Computed values

compound & symmetry & system & functional & volume per atom [Å^3/atom] \\
\hline
orthorhombic AgCs$_{4}$I$_{3}$ & Cmmm & - & GGA-PBEsol & 54.9 \\
tetragonal CuBiOS & P4/nmm & - & MACE-MPA-0 (machine-learned potential) & 16.5 \\
monoclinic AuCaO$_{2}$ & C2/m & - & r²SCAN & 14.1 \\
W2AlGaS8 & Cm & - & r²SCAN & 19.2 \\
trigonal In$_{6}$P$_{3}$NSb$_{2}$ & P3m1 & - & HISS & 26.2 \\
triclinic ordered GaSe$_{0.5}$S$_{0.5}$ & P1 & - & PET-OMat-S+D3(BJ) (machine-learned potential) & 23.1 \\
LiNbOsSn & F-43m & - & mBEEF & 15.4 \\
BaVNiP2 & I-4m2 & +1.6% biaxial strain in the (110) plane & SevenNet-0 (machine-learned potential) & 19.7 \\
2H-CuYO$_{2}$ & - & - & TM & 15.3 \\
monoclinic PtPdLu$_{2}$P$_{2}$ & Cm & - & HSE12s & 18.1 \\
IrNiCu & I4mm & at 5 GPa & HSE & 12.0 \\
tetragonal Au$_{2}$YGe$_{2}$ & I4/mmm & at 6 GPa & PET-OMat-S (machine-learned potential) & 19.2 \\